r²SCAN gives tetragonal Sr<sub>2</sub>Ru<sub>3</sub>Si<sub>3</sub> (P4/nmm, no. 129) a magnetization M of 0.0 Bohr magnetons per atom.
r2SCAN+rVV10 gives Cs2CuVS4 (Imm2) a magnetization M of 0.0 Bohr magnetons per atom.